DFT results

Formula  Symmetry  System  Functional  Remark  Result
SmVO4  -  (101)-oriented film, ca. 9 Å thick, outermost oxygen exchanged for sulfur  DFT-PBEsol  -  vacuum work function 5.6 eV
U3RuRh2Sn3  No. 174  -  DFT-r2SCAN  -  magnetic moment per atom 0.7 μ_B/atom
(1 1 0)-oriented YAg2Al surface  No. 225  t_film = 11.9 Å  MS0  -  DOS near E_F (about ±0.2 eV) 0.478 states/eV per atom
(1 1 1)-oriented Ti6Sn2O surface  No. 225  t_film = 19.1 Å  BEEF-vdW  -  DOS near E_F (about ±0.2 eV) 1.316 states/eV per atom
(1 0 0)-oriented InGa4As5 surface  No. 119  t_film = 8.1 Å  r2SCAN+rVV10  -  specific surface energy 0.8 J m⁻²
(0 0 1)-oriented TiNi4P2 surface  No. 136  t_film = 5.3 Å  DFT-PBEsol  -  specific surface energy 2.3 J m⁻²
(0 1 0)-oriented BiInO3 surface  No. 33  t_film = 5.6 Å  DFT-PBEsol  -  calculated E_g^dir 2.716 eV
stannite Cu2CoGeS4  -  substitutional B on the Ge site (B_Ge), 1 in every 4 substituted  DFT-r2SCAN  not the ground state  cell parameter a 5.171 Å; unit-cell edge length c 10.48 Å; average distance from the dopant site to its 4 nearest neighbors 1.970 Å; relative variation of the volume per atom -3.439 %
Ca2MgNi2  Immm  (100) surface, 6.2 Å film  vdW-DF-cx  doubtful: it includes the strain energy of another functional's geometry  specific surface energy 1.1 J m⁻²
InGaF6  R-3  (11-20) surface, 12.9 Å film  DFT-HSE06  -  specific surface energy 0.7 J m⁻²
LiVF6  No. 12  neutral F vacancy (Vac_F) (site 1 of 2), simulation box of 32 atoms  DFT-PBEsol  -  net spin magnetization integrated over the cell 1 μ_B; maximum local spin moment 0.440 μ_B
(11-20)-oriented Mg2Pb2SnS5 surface  No. 160  t_film = 3.9 Å  DFT-HSE06  -  ionisation energy 5.6 eV